DFT results

ZnO (zinc oxide) (P6₃mc) (wurtzite phase, tensile loading in the [21̄1̄0] direction under 8 GPa constant confining pressure, remaining stresses relaxed, stress and strain measured from the hydrostatically compressed state) was studied in r²SCAN, where its interatomic distance of the most elongated Zn-O neighbor pair at 0% strain in tension equals 1.942 angstrom, its interatomic distance of the most elongated Zn-O neighbor pair at 1% strain in tension equals 1.944 angstrom, its interatomic distance of the most elongated Zn-O neighbor pair at 2.5% strain in tension equals 1.947 angstrom, its interatomic distance of the most elongated Zn-O neighbor pair at 5% strain in tension equals 1.953 angstrom, its interatomic distance of the most elongated Zn-O neighbor pair at 7.5% strain in tension equals 1.959 angstrom and its interatomic distance of the most elongated Zn-O neighbor pair at 10% strain in tension equals 1.966 angstrom.